Q: What does r²SCAN+rVV10 with HSE06 band edges give for orthorhombic ZrGe(001)/hexagonal BeO(10-10) (remark: this method failed a lab check: a barrier's change between two metals on one substrate)?
A: The barrier height Φ<sub>Bn</sub> is 4.35 eV and the barrier height Φ<sub>Bp</sub> is 5.24 eV.

Task: estimate the r²SCAN+rVV10 result for orthorhombic Rh<sub>2</sub>S<sub>3</sub>(100) with a cubic LaS(100) overlayer (remark: this method failed a lab check: work of separation).
Answer: W<sub>sep</sub> 2.05 J/m²

Task: estimate the r²SCAN+rVV10 with dielectric-dependent hybrid r²SCAN band edges result for P-4m2 Ga2AsP(112) [zincblende (110)] on I-42d CuAlSe2(110), fit 2 (remark: not checked against measurements).
Answer: VBM of the film relative to the substrate 0.45 eV and CBM of the film relative to the substrate -0.27 eV

Task: estimate the r²SCAN result for a crystalline PtW/amorphous ZrO<sub>2</sub> gate stack (remark: a learned potential made the glass).
Answer: work function of the separated electrode 4.984 eV and unrelaxed work of adhesion 2.823 J/m²

Q: What does r²SCAN+rVV10 give for hexagonal LiO(10-12) with a tetragonal FeGa<sub>3</sub>(101) overlayer?
A: The W<sub>sep</sub> is 3.84 J/m², the smallest cross-interface atomic separation is 1.81 Å and the interface dipole is 0.80 eV.

Task: estimate the r²SCAN result for a W<sub>3</sub>Hf/amorphous SiO<sub>2</sub> gate stack (remark: a learned potential made the glass).
Answer: effective metal work function 3.937 eV, work function of the separated electrode 3.758 eV and unrelaxed work of adhesion 2.555 J/m²

Task: estimate the r²SCAN+rVV10 result for the AlN(10−10)–NiAl(110) interface.
Answer: interfacial spacing d 2.15 Å

Q: What does r²SCAN+rVV10 give for cubic InP(110) with an orthorhombic Ag<sub>2</sub>O<sub>3</sub>(010) overlayer?
A: The W<sub>sep</sub> is 4.30 J/m², the smallest cross-interface atomic separation is 1.51 Å and the interface dipole is 0.78 eV.

Q: What does r²SCAN+rVV10 give for cubic GaSb(100) with an orthorhombic HfGe<sub>2</sub>(010) overlayer?
A: The smallest cross-interface atomic separation is 2.73 Å and the interface dipole is -0.35 eV.

Task: estimate the r²SCAN+rVV10 result for the Li<sub>3</sub>PO<sub>4</sub>(110)–Cu(001) interface.
Answer: interfacial spacing d 2.23 Å

Q: What does a dielectric-dependent hybrid with spin–orbit coupling give for the CaTi<sub>0.75</sub>Sn<sub>0.25</sub>O<sub>3</sub>/AgNb<sub>0.75</sub>Ta<sub>0.25</sub>O<sub>3</sub> heterojunction on SrTiO<sub>3</sub>(001) (remark: this method failed a lab check: barrier for electrons)?
A: The CBM of the second layer relative to the first layer is -0.729 eV.

Task: estimate the dielectric-dependent PBE0 result for amorphous HfO2 on monolayer MoTe2 (remark: a learned potential made the glass; this method failed its lab check).
Answer: computed electronic band gap of the insulating layer 6.232 eV

Task: estimate the r²SCAN+rVV10 with HSE06 band edges result for the YVO<sub>4</sub>(100)–CuPd(110) interface.
Answer: barrier height Φ<sub>Bn</sub> 0.63 eV

Task: estimate the r²SCAN+rVV10 result for WTe2 on MoS2.
Answer: E<sub>bind</sub> 17.69 meV Å⁻², vdW gap width 3.637 Å and interface dipole -0.116 eV

Q: What does r²SCAN+rVV10 give for rhombohedral BaTiF<sub>6</sub>(10-10) with an orthorhombic Ta<sub>3</sub>I<sub>7</sub>(001) overlayer?
A: The W<sub>sep</sub> is 0.15 J/m², the smallest cross-interface atomic separation is 3.03 Å and the interface dipole is -0.16 eV.

Task: estimate the r²SCAN+rVV10 result for the MgSiN<sub>2</sub>(010)–CoAl(110) interface (remark: this method failed its lab check).
Answer: W<sub>sep</sub> 1.92 J/m², work of adhesion (lesser of the work of separation and twice the metal surface energy) 1.92 J/m² and wetting angle θ 106 deg